[r²SCAN+rVV10] monoclinic CuAlTeS (Cc): D_calc = 4.68 g/cm³, formation energy ΔE_cp relative to the most competing phases = 43 meV per atom, atomisation energy per atom = 4.01 eV/atom